Calculated properties

## a-SiC:H (42 at.% H, Si<sub>40</sub>C<sub>44</sub>H<sub>60</sub>), one HF molecule, at one cell's lowest site, centred 2.23 Å from the nearest atom of the undisturbed glass, closest contact H to H 1.45 Å
rev-vdW-DF2 on r2SCAN+rVV10 geometries results
remark: not checked against measurements; the glass is a bond-switching model
energy of solution from the gas phase (negative if energetically favourable): -0.38 eV

## SiO<sub>2</sub> on strain-relaxed Si<sub>0.5</sub>Ge<sub>0.5</sub>(001), O atom (bonded to 2 Si at 1.62 to 1.68 Å with an angle of 117°; 3.1 Å from the defect's centre; 0.4 Å into the amorphous SiO2 from the interface) at a Ge dangling bond (backed by two Si and one Ge) (charge 0; spin moment 1 μB; 1.4 Å into the Si0.5Ge0.5 from the interface) in a stack
HSE06 ΔSCF results
remark: atoms' shifts narrowly missed their lab check; one small model of the interface; the alloy is an ordered stand-in; the mean of any spin-split line
O 1s BE shift vs. the same atom without the defect: -0.03 eV

## gas-phase dissociative ionization e⁻ + SiMe2(SH) → SiMe2⁺ + SH + 2 e⁻
ωB97M-V//ωB97X-D3(BJ) results
remark: not checked against measurements
thermodynamic energy threshold E<sub>thr</sub> at 0 K: 10.49 eV

## amorphous In-Ga-Zn-O (In:Ga:Zn = 1:3:2), In atom (with a share of the trapped electrons; neighbours O at 2.20, 2.27 and 2.35 Å; nearest metal Zn at 2.88 Å; 3.05 Å from the defect) at interstitial H (charge -1; as a hydroxyl; nearest metals Ga at 2.4 Å, Zn at 2.5 Å, In at 3.1 Å, Ga at 3.4 Å and Zn at 3.7 Å)
DFT-r2SCAN results
remark: not checked against measurements; a learned potential made the glass; it may ionize in a larger cell; metals trap two of the electrons, and in HSE06 such forms are almost never as stable as charge +1; without the cell's charged background, about 0.2 eV higher per unit of positive charge; with the core hole its sign may differ
In 1s XPS binding energy shift (initial-state approximation) referenced to the mean of all In sites in the defect-free film: -0.01 eV
In 1s BE shift (initial state only, same atom, defective minus pristine): 0.14 eV